ordered Sn0.75Ge0.25O2 (Immm), -0.75% [010] uniaxial strain by PET-MAD-S 1.6 (machine-learned potential) → average volume per atom 11.3 Å³/atom